Calculated properties

GGA-PBEsol predicts that a 2D form of PtS2 (platinum disulphide) (ε_biax = +1% in plane) has a mean distance to the nearest neighbour of 2.385 Å, a height between the outermost atoms of 2.401 Å, a shortest distance from Pt to its first shell of neighbours of 2.385 Å and a longest distance from Pt to its first shell of neighbours of 2.385 Å.
GGA-PBEsol gives a 2D form of CrPSe4 (ε_biax = +1.2% in plane) a mean distance to the nearest neighbour of 2.271 Å, a height between the outermost atoms of 3.751 Å, a shortest distance from Se to its first shell of neighbours of 2.198 Å and a longest distance from Se to its first shell of neighbours of 2.547 Å.
GGA-PBEsol gives SrSnO3 (strontium tin oxide) in Pm-3m (lattice fixed to that of SrRuO3) a mean distance to the nearest neighbour of 2.118 Å and a mean distance from the Sn site to its 6 nearest neighbours of 1.956 Å.
r²SCAN predicts that In6AlGaS8 in Amm2 (+2.4% biaxial strain in the (010) plane, other dimensions held) has a mean distance to the nearest neighbour of 2.481 Å, a shortest distance from Ga to its first shell of neighbours of 2.290 Å and a longest distance from Ga to its first shell of neighbours of 2.310 Å.
rev-vdW-DF2 gives Ge2As2Te5 in P-3m1 (-3.6% (0001) biaxial strain, out-of-plane dimension fixed) a mean distance to the nearest neighbour of 2.861 Å, a shortest distance from Te to its first shell of neighbours of 2.813 Å and a longest distance from Te to its first shell of neighbours of 2.970 Å.
GGA-PBEsol gives MgCdZnSe3 in P3m1 (on the lattice of MgCdZnS3) a mean distance to the nearest neighbour of 2.406 Å and a mean distance from the Se site to its 4 nearest neighbours of 2.436 Å.
r²SCAN predicts that ordered Ta0.75Nb0.25C in C2/m (+1.6% strain along [010], no Poisson relaxation) has a mean distance to the nearest neighbour of 2.232 Å, a shortest distance from Ta to its first shell of neighbours of 2.226 Å and a longest distance from Ta to its first shell of neighbours of 2.252 Å.
GGA-PBEsol gives VNiZn in Imm2 (lattice fixed to that of VNiAg) a mean distance to the nearest neighbour of 2.597 Å and a mean distance from the Zn site to its 12 nearest neighbours of 2.659 Å.
GGA-PBE gives Ba2TiMnO6 in P4/mmm (lattice fixed to that of Ba2ZrMnO6) a mean distance to the nearest neighbour of 2.190 Å and a mean distance from the Ti site to its 6 nearest neighbours of 2.054 Å.
GGA-PBEsol predicts that zinc-blende ZnS (+2% (001) biaxial strain, out-of-plane dimension fixed) has a mean distance to the nearest neighbour of 2.351 Å, a shortest distance from S to its first shell of neighbours of 2.351 Å and a longest distance from S to its first shell of neighbours of 2.351 Å.
GGA-PBEsol gives akimotoite (magnesium metasilicate) (+3% (0001) biaxial strain, out-of-plane dimension fixed) a mean distance to the nearest neighbour of 1.856 Å, a shortest distance from Mg to its first shell of neighbours of 2.041 Å and a longest distance from Mg to its first shell of neighbours of 2.225 Å.
GGA-PBE predicts that ordered Hf0.25Zr0.5Ti0.25O2 in I-42m (+1.6% strain along [001], no Poisson relaxation) has a mean distance to the nearest neighbour of 1.988 Å, a shortest distance from Ti to its first shell of neighbours of 1.862 Å and a longest distance from Ti to its first shell of neighbours of 1.862 Å.
GGA-PBE predicts that antifluorite dimagnesium stannide in Fm-3m (sheared by +1.5% between the [001] and [110] axes) has a mean distance to the nearest neighbour of 2.936 Å, a shortest distance from Mg to its first shell of neighbours of 2.936 Å and a longest distance from Mg to its first shell of neighbours of 2.962 Å.
r²SCAN gives YPaO4 in I41/amd (+4.5% (001) biaxial strain, out-of-plane dimension fixed) a mean distance to the nearest neighbour of 2.361 Å, a shortest distance from Pa to its first shell of neighbours of 2.345 Å and a longest distance from Pa to its first shell of neighbours of 2.345 Å.
GGA-PBE predicts that HfNbO4 in P-4m2 (-3.6% strain along [110], no Poisson relaxation) has a mean distance to the nearest neighbour of 2.035 Å, a shortest distance from Hf to its first shell of neighbours of 2.044 Å and a longest distance from Hf to its first shell of neighbours of 2.044 Å.
GGA-PBE gives InAlPAs in R3m (+4.5% shear strain between [1-100] and [0001]) a mean distance to the nearest neighbour of 2.495 Å, a shortest distance from P to its first shell of neighbours of 2.466 Å and a longest distance from P to its first shell of neighbours of 2.580 Å.
GGA-PBEsol gives InSn2NbO6 in P4/mmm (lattice fixed to that of InPb2NbO6) a mean distance to the nearest neighbour of 2.149 Å and a mean distance from the Sn site to its 12 nearest neighbours of 2.907 Å.
GGA-PBEsol predicts that a 2D form of Sn3MgO4 (ε_biax = -0.75% in plane) has a mean distance to the nearest neighbour of 2.084 Å, a height between the outermost atoms of 2.389 Å and a longest distance from Sn to its first shell of neighbours of 2.236 Å.
GGA-PBEsol gives ordered In0.5Ga0.5P0.5As0.5 in R3m (lattice fixed to that of InAlPAs) a mean distance to the nearest neighbour of 2.428 Å and a mean distance from the Ga site to its 4 nearest neighbours of 2.452 Å.
GGA-PBE predicts that BaCu2PBr in I4mm (+3% (001) biaxial strain, out-of-plane dimension fixed) has a mean distance to the nearest neighbour of 2.729 Å, a shortest distance from P to its first shell of neighbours of 2.248 Å and a longest distance from P to its first shell of neighbours of 2.248 Å.
GGA-PBEsol predicts that Au3In2 in C2/m (lattice fixed to that of Au3Cd2) has a mean distance to the nearest neighbour of 2.854 Å and a mean distance from the In site to its 12 nearest neighbours of 2.944 Å.
GGA-PBEsol predicts that a 2D form of Bi3SbSe6 has a mean distance to the nearest neighbour of 2.842 Å, a height between the outermost atoms of 6.966 Å, a lattice constant a of 4.078 Å, a lattice constant b of 7.074 Å and a mean distance from the Se site to its first shell of neighbours of 2.931 Å.
GGA-PBEsol gives PbZnS2 in Cm (+1.5% (010) biaxial strain, out-of-plane dimension fixed) a mean distance to the nearest neighbour of 2.409 Å, a shortest distance from Zn to its first shell of neighbours of 2.243 Å and a longest distance from Zn to its first shell of neighbours of 2.267 Å.
GGA-PBE predicts that NiCu in R-3m (lattice fixed to that of PtCu) has a mean distance to the nearest neighbour of 2.677 Å and a mean distance from the Ni site to its 12 nearest neighbours of 2.709 Å.
GGA-PBEsol predicts that ordered In0.25Ga0.75As0.75Sb0.25 in Amm2 (sheared by +1.5% between the [010] and [100] axes) has a mean distance to the nearest neighbour of 2.501 Å, a shortest distance from Ga to its first shell of neighbours of 2.461 Å and a longest distance from Ga to its first shell of neighbours of 2.639 Å.
GGA-PBE predicts that Ru2PtNi in P2/m (lattice fixed to that of Fe2PtNi) has a mean distance to the nearest neighbour of 2.601 Å and a mean distance from the Ru site to its 12 nearest neighbours of 2.624 Å.
LDA predicts that Sr2TiSnO6 in P4/mmm (lattice fixed to that of Sr2PbSnO6) has a mean distance to the nearest neighbour of 2.183 Å and a mean distance from the Ti site to its 6 nearest neighbours of 2.025 Å.
GGA-PBE gives MgSnN2 in R3m (on the lattice of MgGeN2) a mean distance to the nearest neighbour of 1.969 Å and a mean distance from the Sn site to its first shell of neighbours of 1.951 Å.
r²SCAN predicts that Ca3GeS in Imma (-4.5% strain along [010], no Poisson relaxation) has a mean distance to the nearest neighbour of 2.728 Å, a shortest distance from Ca to its first shell of neighbours of 2.678 Å and a longest distance from Ca to its first shell of neighbours of 2.880 Å.
r²SCAN gives Ti3MoSi2C6 in C2 (+2% (001) biaxial strain, out-of-plane dimension fixed) a mean distance to the nearest neighbour of 1.969 Å, a shortest distance from Mo to its first shell of neighbours of 2.009 Å and a longest distance from Mo to its first shell of neighbours of 2.024 Å.
GGA-PBEsol gives Au4AgPdSn2 in R3m (lattice fixed to that of Ni4AgPdSn2) a mean distance to the nearest neighbour of 2.615 Å and a mean distance from the Au site to its first shell of neighbours of 2.738 Å.
r²SCAN gives Ta5NbN6 in Cm (+1% biaxial strain in the (010) plane, other dimensions held) a mean distance to the nearest neighbour of 2.096 Å, a shortest distance from Ta to its first shell of neighbours of 2.054 Å and a longest distance from Ta to its first shell of neighbours of 2.185 Å.